First-principles data

NbW3 (space group Ama2, #40) by r2SCAN -> density 16.11 g/cm³, mean distance to the nearest neighbour 2.618 Å, lattice constant a 5.113 Å, lattice constant b 7.208 Å, lattice constant c 7.210 Å, mean distance from the Nb site to its 14 nearest neighbours 2.966 Å
TiHf2C2 (space group R-3m, #166) by PBEsol -> density 10.49 g/cm³, mean distance to the nearest neighbour 2.205 Å, lattice constant a 3.192 Å, lattice constant c 23.08 Å, mean distance from the Ti site to its 6 nearest neighbours 2.222 Å